Relaxed structures from a DFT study of Cl on O's site next to interstitial O in ZrO2 (P21/c); at a 3-fold site of O

They can include metastable forms, forms that only their symmetry keeps from distorting, and reference structures, such as a clean host or a free molecule. Many lattices were held, and may come from another functional. Learned potentials proposed many of the starting structures, and made any amorphous part.

A supercell with the defect (1 Cl, 48 O and 24 Zr atoms, charge +1), relaxed in r2SCAN:
73
Lattice="-6.0151 5.2249 5.2704 -6.0151 -5.2249 5.2704 3.43 0 10.5114" pbc="T T T"
Zr -1.817 -0.211 3.737
O -3.679 0.61 3.702
Zr -4.629 -2.878 4.152
Zr -4.675 2.375 4.159
O -2.858 -1.878 4.369
O -1.134 1.259 5.144
O -5.663 -1.211 5.35
O -0.629 -1.27 5.351
O -5.755 3.979 5.373
O -3.957 -3.425 6.119
O -3.95 1.859 6.128
Zr -2.195 -2.409 6.365
Zr -7.067 -2.271 6.393
Zr -2.183 2.85 6.351
Zr -0.024 0.19 6.721
Zr -5.044 0.296 6.801
O -3.301 -0.798 7.032
O -6.677 -3.829 7.794
O -6.64 1.393 7.82
O -1.486 1.355 7.807
O -6.084 -1.301 8.009
O -1.017 -1.322 8.018
O -6.222 3.914 7.996
O -4.369 -4.361 8.71
O -4.317 0.899 8.729
O -9.529 0.772 8.774
Zr -7.741 -0.198 9
Zr -2.607 -0.201 9.01
Zr 2.548 -0.23 8.994
Zr -5.538 -2.83 9.421
Zr -5.544 2.416 9.427
O -8.905 -1.805 9.645
O -3.804 -1.75 9.693
O 0.565 0.651 9.678
O -3.808 3.498 9.723
O -7.102 1.259 10.429
O -1.968 1.27 10.469
O -6.612 -1.274 10.638
O -1.524 -1.314 10.642
O -4.797 -3.54 11.292
O -4.806 1.754 11.375
Zr -3.101 -2.468 11.614
Zr -3.092 2.833 11.658
Zr -0.986 -0.006 12.143
Zr -11.127 0.209 12.071
Zr -5.969 0.211 12.058
Cl 0.067 2.209 12.08
O -9.363 -0.816 12.307
O 0.901 -0.752 12.269
O -4.254 -0.905 12.369
O -4.296 4.353 12.385
O -2.341 -3.922 13.019
O -7.541 1.364 13.046
O -2.483 1.295 13.088
O -1.972 -1.42 13.272
O -7.078 -1.336 13.262
O -1.948 3.875 13.272
O -4.987 -3.981 13.67
O -5.28 0.799 14.039
Zr -8.657 -0.18 14.26
Zr -3.533 -0.208 14.298
Zr -6.486 -2.714 14.718
Zr -6.388 2.41 14.688
O -4.588 3.369 14.925
O -4.678 -1.767 15.096
O -2.803 -3.92 15.675
O -7.969 1.27 15.672
O -2.84 1.285 15.716
O -7.518 -1.225 15.88
O -5.704 1.852 16.679
Zr -3.905 2.841 16.887
Zr -6.775 0.228 17.308
O -4.882 -0.647 17.525

A supercell with the defect (1 Cl, 48 O and 24 Zr atoms, charge +1), relaxed in HSE06:
73
Lattice="-6.0151 5.2249 5.2704 -6.0151 -5.2249 5.2704 3.43 0 10.5114" pbc="T T T"
Zr -1.819 -0.219 3.739
O -3.664 0.632 3.675
Zr -4.628 -2.88 4.159
Zr -4.673 2.37 4.162
O -2.878 -1.849 4.403
O -1.118 1.258 5.136
O -0.638 -1.272 5.364
O -5.674 -1.208 5.36
O -5.768 3.979 5.381
O -3.941 -3.454 6.098
O -3.933 1.832 6.104
Zr -2.188 2.853 6.346
Zr -2.201 -2.406 6.37
Zr -7.069 -2.264 6.396
Zr -0.015 0.188 6.722
Zr -5.041 0.299 6.807
O -3.321 -0.823 7.062
O -6.665 -3.827 7.785
O -6.629 1.392 7.812
O -1.472 1.352 7.797
O -6.099 -1.3 8.016
O -1.03 -1.321 8.027
O -6.233 3.915 8.005
O -4.357 -4.34 8.69
O -9.512 0.805 8.748
O -4.304 0.922 8.709
Zr -7.746 -0.197 8.998
Zr -2.611 -0.2 9.011
Zr 2.547 -0.235 8.995
Zr -5.534 -2.832 9.424
Zr -5.541 2.415 9.43
O -8.92 -1.782 9.664
O -3.816 -1.731 9.717
O 0.58 0.672 9.66
O -3.823 3.52 9.748
O -7.091 1.263 10.421
O -1.96 1.276 10.457
O -6.625 -1.274 10.644
O -1.533 -1.314 10.653
O -4.784 -3.559 11.274
O -4.792 1.737 11.354
Zr -3.107 -2.466 11.613
Zr -3.093 2.833 11.653
Zr -11.126 0.211 12.075
Zr -5.965 0.215 12.056
Cl 0.07 2.198 12.054
Zr -0.987 -0.009 12.152
O -9.381 -0.844 12.334
O 0.886 -0.783 12.294
O -4.264 -0.92 12.384
O -4.302 4.337 12.406
O -2.332 -3.923 13.015
O -7.531 1.36 13.038
O -2.472 1.289 13.081
O -1.979 -1.416 13.281
O -7.09 -1.332 13.267
O -1.953 3.869 13.277
O -4.984 -3.985 13.673
O -5.264 0.823 14.011
Zr -8.662 -0.182 14.259
Zr -3.537 -0.208 14.291
Zr -6.482 -2.709 14.713
Zr -6.388 2.406 14.689
O -4.602 3.388 14.946
O -4.682 -1.753 15.102
O -2.792 -3.917 15.672
O -7.961 1.272 15.665
O -2.828 1.288 15.708
O -7.524 -1.228 15.882
O -5.688 1.823 16.649
Zr -3.909 2.841 16.882
Zr -6.776 0.233 17.311
O -4.897 -0.666 17.546

A supercell with the defect (1 Cl, 48 O and 24 Zr atoms, charge +1), relaxed in PBEsol:
73
Lattice="-6.0151 5.2249 5.2704 -6.0151 -5.2249 5.2704 3.43 0 10.5114" pbc="T T T"
Zr -1.813 -0.219 3.736
O -3.668 0.623 3.679
Zr -4.633 -2.885 4.156
Zr -4.678 2.368 4.156
O -2.874 -1.862 4.387
O -1.13 1.258 5.141
O -0.633 -1.271 5.351
O -5.665 -1.208 5.354
O -5.757 3.98 5.374
O -3.948 -3.442 6.109
O -3.939 1.843 6.113
Zr -2.196 -2.402 6.366
Zr -7.067 -2.264 6.399
Zr -2.182 2.856 6.35
Zr -0.028 0.195 6.722
Zr -5.049 0.302 6.806
O -3.317 -0.813 7.049
O -6.676 -3.828 7.794
O -6.638 1.392 7.817
O -1.486 1.354 7.804
O -6.087 -1.301 8.017
O -1.022 -1.324 8.017
O -6.224 3.913 7.998
O -4.363 -4.353 8.704
O -4.309 0.908 8.722
O -9.517 0.788 8.76
Zr -7.739 -0.206 9.003
Zr -2.604 -0.21 9.011
Zr 2.548 -0.233 8.993
Zr -5.54 -2.836 9.425
Zr -5.544 2.409 9.431
O -8.914 -1.795 9.652
O -3.811 -1.743 9.705
O 0.569 0.659 9.664
O -3.814 3.505 9.734
O -7.099 1.26 10.427
O -1.966 1.266 10.469
O -6.615 -1.274 10.641
O -1.524 -1.317 10.643
O -4.792 -3.545 11.291
O -4.8 1.75 11.367
Zr -3.099 -2.459 11.615
Zr -3.089 2.841 11.658
Zr -0.99 -0.001 12.146
Zr -11.13 0.214 12.073
Zr -5.97 0.218 12.059
Cl 0.066 2.207 12.062
O -9.374 -0.831 12.32
O 0.894 -0.765 12.276
O -4.257 -0.907 12.374
O -4.302 4.348 12.393
O -2.337 -3.92 13.019
O -7.54 1.362 13.044
O -2.48 1.297 13.087
O -1.975 -1.418 13.278
O -7.082 -1.335 13.262
O -1.948 3.874 13.272
O -4.985 -3.977 13.661
O -5.271 0.809 14.026
Zr -8.655 -0.187 14.259
Zr -3.532 -0.215 14.297
Zr -6.489 -2.718 14.722
Zr -6.39 2.403 14.688
O -4.596 3.38 14.934
O -4.682 -1.761 15.101
O -2.803 -3.92 15.677
O -7.966 1.269 15.672
O -2.837 1.286 15.713
O -7.522 -1.224 15.88
O -5.691 1.838 16.662
Zr -3.9 2.848 16.885
Zr -6.777 0.236 17.308
O -4.89 -0.66 17.536

A supercell with the defect (1 Cl, 48 O and 24 Zr atoms, charge +1), relaxed in RPBE:
73
Lattice="-6.0151 5.2249 5.2704 -6.0151 -5.2249 5.2704 3.43 0 10.5114" pbc="T T T"
Zr -1.817 -0.209 3.736
O -3.688 0.599 3.725
Zr -4.627 -2.88 4.151
Zr -4.678 2.377 4.161
O -2.845 -1.898 4.345
O -1.145 1.26 5.147
O -0.618 -1.266 5.342
O -5.652 -1.21 5.344
O -5.748 3.979 5.369
O -3.971 -3.399 6.142
O -3.965 1.884 6.154
Zr -2.193 -2.405 6.365
Zr -7.063 -2.273 6.391
Zr -2.181 2.854 6.352
Zr -0.03 0.194 6.719
Zr -5.045 0.297 6.799
O -3.286 -0.775 7.007
O -6.689 -3.83 7.797
O -6.651 1.395 7.823
O -1.5 1.357 7.813
O -6.072 -1.303 8.005
O -1.006 -1.325 8.012
O -6.212 3.912 7.99
O -4.384 -4.389 8.731
O -9.541 0.747 8.798
O -4.332 0.875 8.751
Zr -7.739 -0.203 9.002
Zr -2.606 -0.203 9.009
Zr 2.548 -0.231 8.992
Zr -5.538 -2.834 9.417
Zr -5.547 2.415 9.425
O -8.895 -1.822 9.632
O -3.788 -1.773 9.664
O 0.559 0.636 9.69
O -3.79 3.471 9.695
O -7.113 1.256 10.433
O -1.976 1.266 10.478
O -6.598 -1.272 10.632
O -1.515 -1.311 10.637
O -4.805 -3.524 11.304
O -4.819 1.774 11.395
Zr -3.097 -2.466 11.612
Zr -3.092 2.837 11.659
Zr -0.987 0 12.143
Zr -11.127 0.209 12.068
Zr -5.971 0.214 12.056
Cl 0.068 2.215 12.094
O -4.243 -0.887 12.348
O -9.345 -0.789 12.28
O 0.91 -0.73 12.253
O -4.288 4.369 12.363
O -2.347 -3.92 13.021
O -2.491 1.303 13.092
O -7.551 1.368 13.05
O -1.967 -1.423 13.271
O -7.067 -1.34 13.258
O -1.94 3.877 13.27
O -4.99 -3.979 13.675
O -5.292 0.783 14.058
Zr -8.653 -0.183 14.258
Zr -3.534 -0.21 14.3
Zr -6.49 -2.72 14.726
Zr -6.391 2.408 14.687
O -4.58 3.353 14.906
O -4.676 -1.774 15.09
O -2.81 -3.924 15.677
O -7.976 1.266 15.675
O -2.851 1.281 15.72
O -7.511 -1.222 15.881
O -5.716 1.872 16.702
Zr -3.907 2.845 16.89
Zr -6.775 0.228 17.31
O -4.874 -0.635 17.51
